DFT results

Q: What does r2SCAN meta-GGA give for tetragonal Ru2CoScC in P4/mmm?
A: The slope of ln(magnetic moment) vs. ln(volume) is 2.61 and the B is 222 GPa.